LDA predicts that Co₆Cu₃Nb₂Ta (space group Immm) (remark: doubtful: it includes the strain energy of another functional's geometry) has an E_f of -0.15 eV per atom.